Simulation summary

According to r2SCANh, SnCd₂Se₃S (No. 8) (remark: doubtful: it includes the strain energy of another functional's geometry) has an energy relative to the composition-weighted average of Cd₂SnSe₄ and Cd₂SnS₄ in their I-42m forms of 1.895 meV per atom.

According to MS2, ordered Cd₂SnSe₀.₅S₃.₅ (No. 6) (remark: doubtful: it includes the strain energy of another functional's geometry) has an energy relative to the composition-weighted average of Cd₂SnSe₄ and Cd₂SnS₄ in their I-42m forms of 1.320 meV per atom.